ScIr$_{2}$In in Fm$\bar{3}$m, (210) slab
functional: r2SCAN
workfunction: 3.84 eV

Mg$_{5}$Hg$_{2}$Ga in I4/mcm, (321) slab
functional: r2SCAN
workfunction: 3.81 eV

Sr$_{2}$La in P4/nmm, (102) slab
functional: r2SCAN
workfunction: 2.77 eV

BaAg$_{4}$Cd in Cmmm, (130) slab
functional: PBEsol
workfunction: 3.55 eV

TiTaN2 in P63/mmc, (10-10) surface
functional: PBEsol
workfunction: 3.69 eV

AlNbO$_{3}$ in Pca2$_{1}$, (120) slab
functional: r2SCAN
workfunction: 4.57 eV

Mg$_{2}$CoGaGe$_{2}$ in P$\bar{4}$m2, (111) slab, spin polarization neglected
functional: r2SCAN
workfunction: 4.16 eV

Co$_{5}$Ge$_{2}$B in I4/mcm, (001) slab
functional: r2SCAN
workfunction: 4.36 eV

Zr5Mo in C2/m, (21-1) surface
functional: r2SCAN
workfunction: 3.23 eV

Zr$_{5}$Al$_{4}$ in P6$_{3}$/mcm, (11$\bar{2}$2) slab
functional: r2SCAN
workfunction: 4.02 eV

cubic perovskite SrNbO3 in Pm-3m, (211) surface
functional: r2SCAN
workfunction: 2.93 eV

Sc$_{2}$NiCu in Fm$\bar{3}$m, (111) slab, spin polarization neglected
functional: r2SCAN+rVV10
workfunction: 3.27 eV

A15 Ta$_{3}$Sb, (111) slab
functional: PBEsol
workfunction: 3.98 eV

Sc$_{4}$HO$_{2}$ in P$\bar{4}$2m, (101) slab
functional: r2SCAN+rVV10
workfunction: 2.91 eV

LiYBi$_{2}$ in P4/nmm, (111) slab
functional: r2SCAN
workfunction: 3.66 eV

Cu6Be6Zn in I4/mmm, (110) surface
functional: r2SCAN
workfunction: 5.03 eV

ordered Tc$_{2}$Ge$_{0.5}$Si$_{0.5}$ in P4/mmm, (001) slab
functional: PBEsol
workfunction: 4.66 eV

Li$_{2}$Pd in R$\bar{3}$m, (0001) slab
functional: r2SCAN+rVV10
workfunction: 3.62 eV

ScW$_{2}$C$_{3}$ in P6$_{3}$/mmc, (10$\bar{1}$0) slab
functional: PBEsol
workfunction: 4.23 eV

MgCoIn$_{2}$ in P4$_{2}$/mnm, (111) slab, spin polarization neglected
functional: PBEsol
workfunction: 3.88 eV

CoMn3N4 in C2/m, (31-1) surface
functional: r2SCAN
workfunction: 3.94 eV

tetragonal ZnPdMg2Ge2 (111) surface in P-4m2, No. 115
functional: r2SCAN
workfunction: 4.35 eV

Mn$_{2}$GeTe$_{4}$ in Pnma, (101) slab
functional: r2SCAN
workfunction: 5.04 eV

Mn$_{2}$Co$_{4}$InSn in R$\bar{3}$m, (10$\bar{1}$1) slab
functional: r2SCAN
workfunction: 4.18 eV

Sc$_{2}$MoTc$_{3}$ in P6$_{3}$/mmc, (0001) slab
functional: r2SCAN
workfunction: 2.85 eV

Nb6IrSi in Pm-3, (221) surface
functional: r2SCAN
workfunction: 3.88 eV

Fe$_{4}$Ni$_{3}$ in P$\bar{1}$, (013) slab
functional: r2SCAN
workfunction: 4.90 eV

AgTe$_{3}$ in R$\bar{3}$m, (10$\bar{1}$7) slab
functional: r2SCAN+rVV10
workfunction: 4.71 eV

Hf5BN4 in I4/m, (310) surface
functional: r2SCAN
workfunction: 2.64 eV

A15 W$_{3}$Si in Pm$\bar{3}$n, (111) slab
functional: r2SCAN
workfunction: 4.28 eV

Sc$_{2}$FeCu in Fm$\bar{3}$m, (331) slab
functional: r2SCAN
workfunction: 3.51 eV

Co$_{2}$NiB in Pnma, (100) slab
functional: r2SCAN
workfunction: 4.67 eV